tetragonal InSc$_3$Zn$_2$ in P4/mmm; HSE06; calculated band gap 0.00 eV
orthorhombic Cr$_2$N$_5$Nb$_2$Ta in Imm2, under 5 GPa; HSE06; calculated band gap 0.00 eV